r2SCAN+rVV10 gives one Ar atom in methyl-terminated OSG (SiCOH) with Me/Si ≈ 0.67 (Si$_{27}$C$_{18}$O$_{45}$H$_{54}$ cell) (at one cell's bottleneck, centred 1.77 Å from the nearest atom of the undisturbed glass, closest contact Ar to H 2.46 Å, at the transition state) (remark: the glass is a bond-switching model; what the saddle joins is unconfirmed; the top is approximate, as no saddle converged) a harmonic wavenumber of the guest with the glass held still (highest mode) of 120 cm-1 and a harmonic wavenumber of the guest with the glass held still (2nd highest mode) of 70 cm-1. PBEsol at r2SCAN's lattice predicts that N on O's site in α-quartz SiO2 [P3221] (charge 0, C1 symmetry) has a mean distance from N to 2 Si neighbours (for the defect's N) of 1.706 Å. HSE06 predicts that N on O's site in a stack of amorphous SiO2 between Mo(110) electrodes with 1.8 more O per nm² (1.5 Å from the electrode's outer plane at interface 1, at a site bonded to 2 Mo + 1 Si, 8.9×10¹³ per cm²) (remark: one site in one model; includes a wider rearrangement of the stack; not checked against measurements) has a formation energy at the electrode's Fermi level (against N2 molecules and O2 molecules) of 1.79 eV. r2SCAN+rVV10 gives P21/c Hf$_{0.5}$Zr$_{0.5}$O$_{2}$ with 6.25% of the cations replaced by Zn, charge-balanced by O vacancies at 3.12% site concentration (stress-free, one quasi-random Hf15Zr15Zn2O62 cell) a mean static permittivity (at fixed strain) of 18.0, a lowest principal static permittivity (at fixed strain) of 15.2, a middle principal static permittivity (at fixed strain) of 18.8 and a highest principal static permittivity (at fixed strain) of 19.8. PBE0-D3(BJ)/SMD//B3LYP-D4 with no outer waters predicts that the reaction [Pb(NH$_{3}$)$_{5}$]²⁺ + NH$_{3}$ ⇌ [Pb(NH$_{3}$)$_{6}$]²⁺ in aqueous solution (remark: the same calculation in ωB97M-V/SMD missed its lab check; the method's mean absolute error on like measurements is 8.8 log units) has a log10 of the binding constant at 25 °C of -2.9. LAK on r2SCAN geometries gives a Ga atom (bonded to 4 O at 1.76 to 1.93 Å) in a-InGaZnO$_{4}$ at a low density of 5.53 g/cm³ (defect-free, quenched sample 7) (remark: such values missed their lab check; a learned potential made the glass) a quadrupole coupling C_Q of ⁷¹Ga of -27.1 MHz. r2SCAN predicts that Re$_\text{Si}$ in β-silicon nitride [P6$_{3}$/m] (net spin 0 μB at charge -3 and 1 μB at charge -4) (remark: one charge is never the lowest (negative U); an unsure charge correction; this method missed its lab check) has a transition level above valence band (-3/-4) of 4.68 eV and a transition level below conduction band (-3/-4) of 0.31 eV. HSE06 on r2SCAN geometries predicts that a Zn atom (bonded to 4 O; 3.11 Å from the defect) at interstitial H (charge -1; as H on metal; nearest metals Zn at 1.8 Å, In at 1.9 Å, Ga at 2.9 Å, Zn at 3.1 Å and In at 3.1 Å) in non-crystalline In–Ga–Zn oxide with [In]:[Ga]:[Zn] = 3:2:1 (remark: such values missed their lab check; a learned potential made the glass; usually not the lowest form at this charge) has a quadrupole coupling C_Q of ⁶⁷Zn of 18.3 MHz. ωB97M(2) with measured sublimation enthalpies predicts that the reaction Ru(PhEt)(chd)(g) → Ru(s) + 5/6 cyclo[C(CHCH2)CHCHCHCHCH](g) + C6H6(g) + 4/3 CH4(g) (PhEt: ethylbenzene, chd: 1,3-cyclohexadiene) (remark: the same calculation in ωB97M-V missed its lab check) has a reaction enthalpy at 298 K of -0.43 eV. PBE0-D3(BJ)//ωB97X-D3(BJ) predicts that gaseous Ir(EtCp)(C2H4)2 (name: (ethylcyclopentadienyl)bis(ethylene)iridium) (remark: not checked against measurements; the ion is at best metastable) has an adiabatic electron affinity of -0.54 eV and an anion vertical detachment energy of 0.40 eV. HSE06 gives the (V$_\text{C}$ + B$_\text{Si}$) complex in 4H-silicon carbide (in its lowest form at each charge) (remark: its two charges lie on unlike sites or axes; not checked against measurements) a transition level above valence band (+1/0) of 2.18 eV, a pressure coefficient of the transition level's height above the valence band (+1/0) of 1 meV/GPa and a pressure coefficient of the transition level's depth below the conduction band (+1/0) of 2 meV/GPa. r2SCAN predicts that B at the coincidence interface of Mo(110) with N-terminated WC-type TaN(0001) (one solute atom per 1.05 nm², matched at 15:14 surface cells, rotated by 0.4°, TaN strained by 1.4% and -0.7%) (remark: not checked against measurements; an idealized interface, with no sites tried inside the TaN) has a segregation energy from an interstitial site in bulk Mo (negative if bound) (most stable site) of -1.99 eV. B2GP-PLYP-D3(BJ)//ωB97X-D3(BJ) predicts that gaseous HfCl(NH2)3 (name: triamidochlorohafnium) (remark: not checked against measurements) has a vertical ionization energy of 9.46 eV and an adiabatic ionization energy of 8.74 eV. r2SCAN+rVV10 predicts that 2D GeSe (monolayer, SnS prototype) (at +2% strain along the zigzag axis with the other axis held, uniform polarization reversal at fixed lattice, s is the path length over all atoms) (remark: not checked against measurements) has a polar displacement of the metals along the armchair axis at s = 0.18 Å of 0.51 Å, a polar displacement of the metals along the armchair axis at s = 0.41 Å of 0.36 Å, a polar displacement of the metals along the armchair axis at s = 0.62 Å of 0.21 Å, a polar displacement of the metals along the armchair axis at s = 0.91 Å of 0.04 Å and a polar displacement of the metals along the armchair axis at s = 1.13 Å of 0.00 Å. r2SCAN+rVV10//rev-vdW-DF2 gives orthorhombic Ta$_{5}$B$_{6}$ [Cmmm] (remark: not checked against measurements) a harmonic enthalpy of formation at 298 K of -0.873 eV/atom. optB88-vdW//rev-vdW-DF2 gives SiH adsorbed on Si-terminated ZrSi2(021) (axes c < a < b) (remark: the same calculation in rev-vdW-DF2 missed its lab check) a formation energy (against SiH4(g) and H2(g)) of -0.65 eV. optB88-vdW//r2SCAN+rVV10 predicts that bis(ethylcyclopentadienyl)ruthenium adsorbed on a full inhibitor layer of trimethoxy(propyl)silane (bound by Si(nPr)(OMe)3 + H* → SiC5H13O2* + CH4O; 2.3 per nm²) on hydroxylated monoclinic ZrO$_{2}$($\bar{1}$11) facet bearing 4.5 bridging OH groups per square nanometer (1.33 nm² cell) (remark: not checked against measurements; includes a rearrangement of the surface) has a molecular adsorption energy (negative if bound) of -0.82 eV. ωB97M-V//ωB97X-D3(BJ) gives the gas-phase dissociation V(O)Me3⁺ (rearranged) → V(O)Me2⁺ + CH3 (remark: not checked against measurements) a dissociation energy at 0 K of 3.13 eV. r2SCAN-D4//ωB97X-D3(BJ) gives the gas-phase dissociative ionization e⁻ + Zr(SMe)4 → Zr(SMe)3 + SMe⁺ + 2 e⁻ (remark: not checked against measurements) a thermochemical threshold energy at 0 K of 12.65 eV. HSE06 predicts that interstitial hydrogen in amorphous indium gallium oxide (In:Ga = 1:1) (mean over 3 sites with 2 Ga around the site, Fermi level at the conduction band minimum, against ½H2) (remark: a learned potential made the glass; not checked against measurements) has a formation energy (charge -1, counting only the hydride at -1) of 1.15 eV. DD-PBE0 gives N on O's site in amorphous In-Ga-Zn oxide (In:Ga:Zn = 5:1:3) (at an O site originally bonded to Zn at 1.90 Å, Zn at 2.10 Å, In at 2.11 Å, In at 2.15 Å) (remark: a learned potential made the glass; not checked against measurements, and a related check on crystals missed; a single hole may be bound too weakly; one site in one model) a transition level below conduction band (+1/0) of 0.85 eV, a transition level below conduction band (0/-1) of 0.96 eV, a transition level above valence band (+1/0) of 2.03 eV and a transition level above valence band (0/-1) of 1.92 eV. PBE0-D3(BJ)//ωB97X-D3(BJ) predicts that gaseous CoHF⁺ (triplet, cation of: fluorohydridocobalt) has an electronic energy of the quintet relative to the triplet of 0.15 eV. HSE06 (relaxed in HSE06) predicts that interstitial hydrogen in amorphous gallium zinc oxide (Ga:Zn = 1:1) (162-atom sample no. 8) (remark: a learned potential made the glass; the activation energy is too high, to judge by measurements) has a long-range migration barrier from the deepest site (charge +1) of 1.19 eV. r2SCAN gives wurtzite Al0.75Sc0.25N with Mg on 18.8% of the cation sites and compensating vacancies on 6.25% of the N sites (stress-free, one quasi-random Al27Sc12Mg9N45 cell) (remark: the same calculation in r2SCAN+rVV10 missed its lab check) an electromechanical coupling kt² of 42.7 %. rev-vdW-DF2//r2SCAN+rVV10 predicts that the reaction N-H* + MoO2Cl2 → N-MoO2Cl* + HCl (first ligand exchange) on GaN(10$\bar{1}$0) passivated with NH$_{2}$ on Ga and H on N, one on each top-layer atom (0.99 nm² cell) (remark: r2SCAN+rVV10 missed its lab check on barriers; a higher saddle may lie on the way) has an activation barrier (from the adsorbed state) of 0.59 eV, a transition-state energy (relative to the separated reactants) of -0.85 eV, a reverse barrier (from the adsorbed products) of 0.66 eV and an overall barrier (largest rise from any state to a later one, desorption included) of 1.48 eV. r2SCAN+rVV10 predicts that BN [P63/mmc] (layered hexagonal structure) (remark: on a k-mesh that may miss the band edges) has a calculated band gap of 4.77 eV. In the lab, BN (h-BN, P63/mmc) shows a band gap of 6.1 eV. optB88-vdW on rev-vdW-DF2 geometries predicts that an ordered monolayer of the phosphonic acid C4H11O3P (R-PO(OH)2 → RPO3H* + ½ H2, R = butyl) on clean Mo(110) single-crystal surface (3.58 molecules per nm², 1 per cell) (remark: not checked against measurements) has a reaction energy per molecule (from the uncoated surface and the gas, negative if favourable) of -3.19 eV. transition-state theory on rev-vdW-DF2//r2SCAN+rVV10 predicts that the reaction BCl3(g) + H* → BCl2* + HCl(g) (exchange with a surface group; the two bonds swap partners) at a surface Si atom at a step's edge on H-covered Si(001)-2×1 with unrebonded SB steps (4.73 nm² cell) (remark: not checked against measurements) has a log10 of the rate constant of crossing the barrier in s⁻¹ (from the adsorbed state, 800 °C) of 3.5. RPBE on r2SCAN geometries gives W on Ru's site in amorphous Ru50Zr50 (mean over sites) (remark: not checked against measurements; a learned potential made the glass; sites were chosen for an easy hop of the host's atom) a barrier to hop into a neighbouring Ru vacancy of 1.22 eV. HSE06-D3(BJ)//r2SCAN+rVV10 predicts that the reaction SiH2Cl2(g) → SiH2Cl* + Cl* (dissociative adsorption) at the two atoms of one dimer (bare Ge and bare Ge) on otherwise chlorine-covered germanium (001)-(2×1) surface (2.56 nm² cell) (remark: r2SCAN+rVV10 missed its lab check on barriers) has an activation barrier (from the adsorbed state) of 0.64 eV, a transition-state energy (relative to the separated reactants) of -0.20 eV, a reverse barrier of 1.38 eV and an overall barrier (largest rise from any state to a later one) of 0.64 eV. r2SCAN-D4//PBE0-D3(BJ) gives gaseous WCl5 (10 Pa in 100 Pa of N2) (remark: not checked against measurements; spin-orbit coupling is treated only roughly; a ground state's spin is unsure) a log10 of the equilibrium fraction of formula units that are monomers (100 °C) of 0.0, a log10 of the equilibrium fraction of formula units that are monomers (200 °C) of 0.0, a log10 of the equilibrium fraction of formula units that are monomers (300 °C) of 0.0 and a log10 of the equilibrium fraction of formula units that are monomers (400 °C) of 0.0. r2SCAN on r2SCAN+rVV10 geometries predicts that a surface Ir atom (bonded to 9 Ir, and to I of the adsorbate; 0.1 Å above the adsorbate-free surface's top heavy atom; one of 2 alike) beside intact adsorbed SiH2I2 on uncovered (111) face of iridium (coverage 0.98 per nm²) (remark: at best metastable, as a reacted form is lower) has a Bader charge of Ir (ground state) of -0.08 e and a Bader charge of Ir (with the core hole, counting its charge) of -0.23 e.